Calculated properties

DFT-r2SCAN run on Co₃Zn₂Ge [C2/m] (remark: metallic, and in good metals electrons carry most of the heat) finished: bulk over shear modulus = 1.78, longitudinal sound speed = 5.47 km/s, transverse sound speed = 3.10 km/s, mean sound speed = 3.45 km/s, Debye temperature = 453 K, minimum lattice thermal conductivity = 1.3 W/(m K)
DFT-r2SCAN run on W₂FeNi₆ [C2/m] finished: states at the Fermi level per eV per atom of its element (W 5d) = 0.91, states at the Fermi level per eV per atom of its element (Fe 3d) = 0.77, states at the Fermi level per eV per atom of its element (Ni 3d) = 0.74